First-principles data

Formula  Symmetry  System  Functional  Calculated minimum direct band gap [eV]
monoclinic ordered In0.75Al0.25N  C2/m, monoclinic  uniaxial strain ε = -1% along [010]  HSE06@PBE  1.690